DFT results

HSE predicts that an Al atom occupying a B lattice site in tetragonal Mo2FeB2 in P4/mbm (1-in-12 replacement) has an electronic density of states near the Fermi level (within about 0.4 eV) of 0.374 states/eV per atom, a degree of spin polarisation around EF of 18.34 %, a total spin moment ms of the cell of 17.8 μ_B and a highest spin moment of any atom of 2.924 μ_B. r²SCAN predicts that tetragonal Ti4Pd4Au3 in I4/mmm has an electronic density of states near the Fermi level (within about 0.4 eV) of 0.629 states/eV per atom. MS-PBEl gives a Hf atom occupying a La lattice site in hexagonal LaPtAs in P-6m2 (1-in-12 replacement) an electronic density of states near the Fermi level (within about 0.4 eV) of 0.406 states/eV per atom. HSE gives an In atom occupying an Au lattice site (next to 6 Au and 6 Pd) in trigonal Pd2Au7 in P-31m (1-in-21 replacement) (remark: doubtful) an electronic density of states near the Fermi level (within about 0.4 eV) of 0.248 states/eV per atom. GGA-PBEsol predicts that a neutral Zn-on-Al antisite in monoclinic CaZnAl in C2/m (36-atom supercell) has an electronic density of states near the Fermi level (within about 0.4 eV) of 0.477 states/eV per atom. HSE predicts that a neutral O vacancy (site 1 of 2) in monoclinic Rb2PdPtO4 in Pm (32-atom supercell) (remark: doubtful: the average over energy may be far from the value at the Fermi level itself, and can even change the other way) has an electronic density of states near the Fermi level (within about 0.4 eV) of 0.330 states/eV per atom. GGA-PBEsol gives a neutral W vacancy (site 1 of 2) in W2MoAl3N6 in P3m1 (48-atom cell) (remark: doubtful: the cells may differ in a second way, such as a distortion that only some of them made, so their differences needn't come from the stated change) an electronic density of states near the Fermi level (within about 0.4 eV) of 0.400 states/eV per atom, a total spin moment ms of the cell of 0.000 μ_B and a highest spin moment of any atom of 0.000 μ_B. r²SCAN predicts that a neutral Ta vacancy (next to 12 Fe, 3 Ga and 1 Nb) in Ta2NbFe8Ga in P3m1 (36-atom cell) (remark: doubtful) has an electronic density of states near the Fermi level (within about 0.4 eV) of 0.890 states/eV per atom, a degree of spin polarisation around EF of -4.91 % and a highest spin moment of any atom of 2.356 μ_B.